Computed values

We ran r2SCAN on the bcc Mo(001)/Cl/bcc Mo(001) junction with 6.7 Cl atoms per nm² (stack given from the bottom upwards, close-packed rows aligned) (remark: this method missed its lab check; an idealized interface; the parted faces rebuild; a lower electronic state may exist; it has moments that may be an artifact) and found that its work of separation W_sep at the weakest plane is 1.85 J/m^2.
When a complex of nitrogen substituting for oxygen and aluminum substituting for silicon in α-quartz SiO2 (charge +1, spin 1/2, about C1 symmetry, nucleus: O with 2 Si at 1.59 to 1.63 Å, 2.73 Å from the atom with the most spin) is calculated with PBEsol on HSE06 geometries, the ¹⁷O A_iso is -4.60 MHz, the axial component of the ¹⁷O hyperfine tensor, (A∥ − A_iso)/2 is -4.92 MHz, the ¹⁷O quadrupole coupling constant is -5.02 MHz and the spin-up minus spin-down electron count in the atom's Voronoi cell is 0.028 electrons.
When N,N-dimethylaniline adsorbed on amorphous Al2O3 with 7.2 OH per nm² (1.11 nm² cell) is calculated with transition-state theory on optB88-vdW//r2SCAN+rVV10 (remark: not checked against measurements; one patch of a glass that a learned potential made; the slab has a lower form), the Arrhenius desorption activation energy of the intact molecule at 250 °C is 1.40 eV, the 150 °C rate constant for desorption as the intact molecule, as log10(k/s⁻¹) is 2.7, the 250 °C rate constant for desorption as the intact molecule, as log10(k/s⁻¹) is 5.9, the 350 °C rate constant for desorption as the intact molecule, as log10(k/s⁻¹) is 8.0 and the 450 °C rate constant for desorption as the intact molecule, as log10(k/s⁻¹) is 9.5.
When gaseous BCl(PH3)⁻ (doublet, rearranged, anion of: chloro(phosphine)boron) is calculated with ωB97X-D3(BJ), the ZPE is 0.794 eV, the lowest harmonic vibrational frequency is 99 1/cm and the maximum harmonic vibrational wavenumber is 2534 1/cm.
We ran PBEsol on interstitial zirconium in 4H-SiC (minimum-energy geometry along the jump path) (remark: not checked against measurements) and found that its relaxation volume in charge state +4 with the Fermi level at the valence band maximum is 21.6 Å³ and its relaxation volume for q = +4, E_F at the CBM is 22.3 Å³.
We ran LC-ωPBE-D3(BJ)/SMD//B3LYP-D4 on the cleavage of the Si–O bond in the borosilicate glass model cluster Si(OH)3–OB(OH)2 by aqueous HF in the presence of H3O⁺ (microsolvated by 3 additional H2O, c(preassociated etchant) = 1 mol/L, competing associative path, not the lowest path found) (remark: this method missed its lab check) and found that its Δ‡G at 25 °C (greatest increase from the reactants or any preceding local minimum) is 65.4 kJ/mol.
We ran PBEsol ΔSCF on r2SCAN+rVV10 geometries on an Al atom (bonded to 2 C and Cl, and to O of the surface) of intact adsorbed AlMe2Cl on Ir(111)-(2×2)-O (θ = 1/4, fcc sites) (adsorbate coverage of 0.98 per nm²) (remark: its lab check passed, but had no case like this; its calibration, in a metal, may not carry over; at best metastable, as a reacted form is lower) and found that its Al 2p3/2 BE (vs. E_F, one-point calibration to experiment) is 72.52 eV.
When a Zn atom (bonded to 4 O; 2.27 Å from the defect) at an O vacancy holding two H (charge +2; as one H on metal and a hydroxyl; the missing O was bonded to 1 In and 3 Zn; nearest metals Zn at 1.8 Å, In at 2.0 Å, Zn at 2.4 Å, Zn at 2.4 Å and In at 3.6 Å) in amorphous InGaZnO_x (In/Ga/Zn molar ratio 5/1/6) is calculated with LAK on r2SCAN geometries (remark: such values missed their lab check; a learned potential made the glass; includes a lasting rearrangement of the glass; the sign means little, as η is near 1), the nuclear quadrupole coupling constant C_Q of ⁶⁷Zn is 14.1 MHz.
We ran r2SCAN on ZrO2 (polar orthorhombic, Pca2_1) with Ge on 6.25% of cation sites, dopants filling adjacent cation planes in turn, the planes perpendicular to the orthorhombic c axis of the polar phase (fully relaxed Zr30Ge2O64 supercell, single-domain, x_1 along the long axis and x_3 along P, with P referenced to fluorite) (remark: not checked against measurements) and found that its C11 is 286 GPa, its C22 is 365 GPa, its C33 is 389 GPa, its C23 is 133 GPa, its C13 is 92 GPa and its C12 is 116 GPa.
We ran PBEsol on C15 Al2Sc [Fd-3m] (DFT-r2SCAN optimised crystal structure) and found that its ballistic-limit conductance per cross-sectional area, current crossing the (001) plane is 0.526 ×10¹⁵ S/m², its ballistic-limit conductance per cross-sectional area, current crossing the (110) plane is 0.542 ×10¹⁵ S/m² and its ballistic-limit conductance per cross-sectional area, current crossing the (111) plane is 0.543 ×10¹⁵ S/m².
When randomly located carbon vacancy defects (V_C) in hexagonal WC [P-6m2] (11.8 defects per 100 lattice sites, i.e. 24% of the C sublattice, static lattice, directionally averaged) is calculated with LDA + Kubo-Greenwood on PBEsol geometries (remark: not checked against measurements), the electrical resistivity in the T → 0 limit is 161 uOhm cm and the residual electrical resistivity normalized by defect concentration is 14 μΩ cm per % of sites.
We ran r2SCAN with spin–orbit coupling + Boltzmann transport with a constant mean free path on L12 MgAg3 (DFT-r2SCAN optimised crystal structure) (remark: the same calculation in r2SCAN missed its lab check) and found that its ordinary Hall coefficient R_0 in the weak-field limit at 295 K (negative for electron-like carriers) is -0.318 ×10⁻¹⁰ m³/C.